DFT results

According to HSE06 hybrid DFT, Os_Ti in rutile titania (P42/mnm) (charge +2, spin 1, about C2h symmetry, nucleus: Ti with 6 O at 1.84 to 2.09 Å, 3.05 Å from the atom with the most spin, mean of 2 alike) has a net spin on the atom (in its Voronoi cell) of 0.007 electrons, a net s spin on the atom (in its PAW sphere) of 0.003 electrons, a net p spin on the atom (in its PAW sphere) of 0.004 electrons and a net d spin on the atom (in its PAW sphere) of 0.002 electrons.
According to RPBE on rescaled rev-vdW-DF2 geometries, subsurface interstitial B under the Si-terminated ZrSi2(021) surface (axes c < a < b, 1.6 B atoms/nm², most stable site 2.58 to 5.16 Å deep) (remark: the same calculation in rev-vdW-DF2 missed its lab check on pure metals; metastable, as a structure with a displaced host atom lies lower) has an absorption energy (B taken from gaseous BH3 minus 3/2 H2, negative if exothermic) of 1.00 eV and an energy relative to B on the surface of 1.52 eV.
According to HSE06 hybrid DFT, Fe on La's site in hexagonal La2O3 (P-3m1) (charge +3, spin 2, about C1 symmetry, nucleus: O with 1 Fe at 1.71 Å and 3 La at 2.63 to 2.87 Å, 1.71 Å from the atom with the most spin) (remark: this charge is never the stable one; a lower, rearranged state exists) has an isotropic ¹⁷O hyperfine coupling a of -9.38 MHz, an axial ¹⁷O hyperfine coupling b (A∥ = a + 2b) of 8.93 MHz, a quadrupole coupling eQVzz/h of ¹⁷O of -6.22 MHz, a field-gradient asymmetry η of 0.42, a net spin on the atom (in its Voronoi cell) of 0.130 electrons and a net s spin on the atom (in its PAW sphere) of 0.005 electrons.
At the PBEsol on r2SCAN+rVV10 geometries level, a ferroelectric Pca2_1 ZrO2(111) film sandwiched between Ru(0001) electrodes under short-circuit conditions (6 cation planes thick, hcp Ru strained to fit the film, abrupt single-domain model, polarization counted from cubic fluorite, with 1/2 H added for each outermost cation at its top interface, polarized away from the top interface) (remark: not checked against measurements; includes any change in the interface's reconstruction) shows an energy change from the stoichiometric interface (relative to H2 at 0 K, uncorrected) of -0.34 eV per H added.
At the r2SCAN+rVV10 level, a surface O atom (bonded to H and Si, and to Hf of the adsorbate; 3.3 Å below the adsorbate-free surface's top heavy atom; one of 2 alike) beside intact adsorbed HfF4 on amorphous SiO2 with 2.1 OSiMe3 and 2.1 OH per nm² (coverage 0.69 per nm²) (remark: one small patch, and a learned potential made the glass; the surface is metastable, as it has a lower form) shows a bond length O-H of 0.97 Å, a bond length O-Si of 1.66 Å and a bond length O-Hf (to the adsorbate) of 2.32 Å.
According to r2SCAN+rVV10//rev-vdW-DF2, the reaction Si3H8* → SiH3SiH2SiH2* + H* on Si-terminated tetragonal MoSi2(112) precovered with 4.0 N(CH3)2 per nm² (1.24 nm² cell) (remark: the same calculation in rev-vdW-DF2 missed its lab check on clean surfaces' barriers; it binds differently on the clean surface) has an energy of the transition state less that on the clean surface, both relative to the gas of 0.56 eV.
At the HISS level, N_i–O_i in elemental silicon (net magnetization 1 μB (q = 0), 0 μB (q = -1)) (remark: one charge is never the lowest (negative U)) shows a mass-weighted displacement ΔQ between the charge states (0/-1) of 2.38 amu^½ Å and a largest displacement of an atom between the charge states (0/-1) of 0.31 Å.
At the PBEsol on HSE06 geometries level, N on O's site next to Ta on Zr's site in monoclinic ZrO2 (P21/c) (charge +1, spin 1/2, on the O site with 3 Zr at a mean 2.09 Å, about C1 symmetry, nucleus: Ta with 6 O at 1.93 to 2.20 Å and 1 N at 2.03 Å, part of the defect, 2.03 Å from the atom with the most spin) (remark: transition-metal guests' couplings missed their lab check; this charge is never the stable one; the isotropic part lacks core polarization) shows an axial ¹⁸¹Ta hyperfine coupling b (A∥ = a + 2b) of -2.50 MHz.
At the r2SCAN+rVV10 level, the band of the C-H stretch of CH3 bonded to N (the highest in wavenumber of 3 such; 2 modes per cell) at the reacting site after the step SiMe3* → SiMe2* + Me* (earlier: SiMe3(NMe2) dissociates at its bond to NMe2) on bare ruthenium (0001) substrate (A_cell = 1.0 nm²) (remark: such values missed their lab check in r2SCAN+rVV10; the product may have lower forms) shows a harmonic wavenumber of the band's lowest mode of 2962 cm-1 and a harmonic wavenumber of the band's highest mode of 2980 cm-1.
According to r2SCAN with semicore states, an O atom (bonded to 3 Ga at 1.82 to 2.00 Å) in amorphous Ga-Zn oxide (Ga:Zn = 2:1) (defect-free, quenched sample 4) (remark: such values missed their lab check; a learned potential made the glass) has a quadrupole coupling C_Q of ¹⁷O of -4.32 MHz.
At the RPBE//rev-vdW-DF2 level, the reaction Pt(CH3)3(Cp)* → Pt(CH3)3* + (Cp)* on Si-terminated PtSi(011) (axes b < a < c) precovered with 3.8 CH3 per nm² (lateral cell area: 1.58 nm²) (remark: the barrier may be too high, as the path starts above the reactants' lowest state; the saddle has no imaginary mode on a rigid slab; further bonds break past the saddle; the reactant is unbound in this method, so this means little) shows an activation barrier from the adsorbed reactant of 1.38 eV.
At the r2SCAN with half a core hole level, an O atom (of a hydroxyl; neighbours Zn at 2.03 Å (which has 4 O), In at 2.22 Å (6 O), In at 2.41 Å (5 O); H at 0.980 Å; 0.98 Å from the defect) at interstitial H (charge +1; as a hydroxyl; nearest metals In at 2.4 Å, Zn at 2.4 Å, In at 2.7 Å, Zn at 2.7 Å and In at 2.7 Å) in amorphous In-Zn oxide (In:Zn = 1:1) (remark: such values missed their lab check; a learned potential made the glass) shows a shift of the onset of the O K-edge absorption (relative to the same atom without the defect) of 2.36 eV and a shift of the centroid of the O K-edge absorption (relative to the same atom without the defect) of 1.30 eV.